Q: What does r2SCAN give for orthorhombic ordered Hf0.5Zr0.5O2 [Pmn21] (-1.5% [100] uniaxial strain)?
A: The longest Hf bond length in the first coordination shell is 2.545 angstrom and the mean strain normal to the load axis is 0.377 %.